Computed values

## SiCl<sub>2</sub>SiCl<sub>3</sub> adsorbed on the Si-terminated HfSi(210) surface (b < c < a)
rev-vdW-DF2 results
remark: this method missed its lab check; some starts fell apart, so it may be short-lived
formation energy w.r.t. HCl(g) + SiH<sub>4</sub>(g) + H<sub>2</sub>(g): -6.33 eV

## CH2CCHNH adsorbed on Al/Cu-terminated θ-CuAl2(101)
r2SCAN+rVV10//rev-vdW-DF2 results
remark: the same calculation in rev-vdW-DF2 missed its lab check
formation energy w.r.t. CH<sub>4</sub>(g) + NH<sub>3</sub>(g) + H<sub>2</sub>(g): 3.40 eV

## CCHCHC on Al/Ru-terminated RuAl(110)
r2SCAN+rVV10//rev-vdW-DF2 results
remark: the same calculation in rev-vdW-DF2 missed its lab check; the slab's lower magnetic state isn't used
formation energy ΔE<sub>f</sub> with respect to gaseous CH<sub>4</sub> and H<sub>2</sub>: 4.67 eV

## SiH<sub>3</sub>* on NiSi<sub>2</sub>(111) (Si-terminated) with 15.6 Ni per nm² pre-adsorbed, periodic surface cell of 1.15 square nanometres
r2SCAN+rVV10//rev-vdW-DF2 results
remark: the same calculation in rev-vdW-DF2 missed its lab check on clean surfaces
formation energy ΔE<sub>f</sub> with respect to gaseous SiH<sub>4</sub> and H<sub>2</sub>: -2.16 eV
ΔΔE_ads vs. clean surface (positive = weaker binding): -1.41 eV

## cyclo[C(CHCH2)CHCHCHCH] adsorbed on Ru/Si-terminated CsCl-type RuSi(110) precovered with 14.4 Si per nm², periodic surface cell of 0.97 square nanometres
optB88-vdW//rev-vdW-DF2 results
remark: the same calculation in rev-vdW-DF2 missed its lab check on clean surfaces; the surface itself rearranges; the layer rearranges into a higher form than its reference, and a lower one may exist
formation energy ΔE<sub>f</sub> with respect to gaseous CH<sub>4</sub> and H<sub>2</sub>: 7.04 eV
ΔΔE_ads vs. clean surface (positive = weaker binding): 0.05 eV

## interstitial C near the interface of Al2O3 on 4H-SiC(0001), 3.1 Å into the amorphous Al2O3 from interface 1, the Si face, (0001), of 4H-SiC against Al2O3, bonded to 1 Al + 2 O at charge +2, bonded to 4 Al at charge -4, Fermi level at the VBM of 4H-SiC, against graphite
HISS results
remark: one site in one model; its depth differs with its charge; not checked against measurements
defect formation energy in charge state +2: 1.35 eV
defect formation energy in charge state +1: 2.70 eV

## an O vacancy near the interface of amorphous Al2O3 on bixbyite In2O3(001), 3.1 Å into the amorphous Al2O3 from interface 2, at a site bonded to 3 Al, Fermi level at the VBM of bixbyite In2O3, against O2 molecules
HSE06 results
remark: one site in one model; not converged with the cell's size; a lower structure may be missing; not checked against measurements
defect formation energy in charge state +2: -1.88 eV

## OH adsorbed on Mo(321) with an Cl precoverage of 7.2 nm⁻², periodic surface cell of 1.11 square nanometres
RPBE//rev-vdW-DF2 results
remark: the same calculation in rev-vdW-DF2 missed its lab check on clean surfaces
formation energy ΔE<sub>f</sub> with respect to gaseous H<sub>2</sub>O and H<sub>2</sub>: -0.84 eV
ΔΔE_ads vs. clean surface (positive = weaker binding): 0.61 eV